First-principles data

According to r2SCAN meta-GGA, Sr_{Hf} in monoclinic hafnium dioxide [P21/c, no. 14] (net magnetization 0 μB (q = 0), 1 μB (q = -1), metastable geometry for q = 0) (remark: one charge is never the lowest (negative U)) has a mass-weighted lattice relaxation ΔQ between the 0 and -1 charge states of 5.22 amu^½ Å and a max. atomic displacement, 0/-1 of 0.53 angstrom.
According to HSE06 hybrid DFT, C_{Si}–V_{Si} in diamond cubic elemental silicon (overall spin moment 1 μB when the defect charge is -1, 0 μB when it is -2) (remark: the spin is unsure) has a mass-weighted lattice relaxation ΔQ between the -1 and -2 charge states of 4.23 amu^½ Å and a max. atomic displacement, -1/-2 of 0.43 angstrom.
According to r2SCAN meta-GGA, C_{O}–H_{i} in α-quartz silicon(IV) oxide (overall spin moment 0 μB when the defect charge is +1, 1 μB when it is 0) has a mass-weighted lattice relaxation ΔQ between the +1 and 0 charge states of 1.77 amu^½ Å and a max. atomic displacement, +1/0 of 0.15 angstrom.
According to HISS, V_{Si}–V_{Si} in 4H-carborundum (hh configuration (hexagonal Si site + hexagonal Si site), total magnetic moment 6 μB for q = -2 and 5 μB for q = -3, metastable configuration for q = -2) (remark: the same atoms are lower as another defect; the spin is unsure; the pair isn't bound at some charges) has a mass-weighted lattice relaxation ΔQ between the -2 and -3 charge states of 0.94 amu^½ Å and a max. atomic displacement, -2/-3 of 0.09 angstrom.
At the HSE06 hybrid DFT level, Os_{Si} in β-trisilicon tetranitride (overall spin moment 1 μB when the defect charge is -3, 2 μB when it is -4) (remark: one charge is never the lowest (negative U); the spin is unsure; an unsure charge correction) shows a mass-weighted lattice relaxation ΔQ between the -3 and -4 charge states of 1.86 amu^½ Å and a max. atomic displacement, -3/-4 of 0.24 angstrom.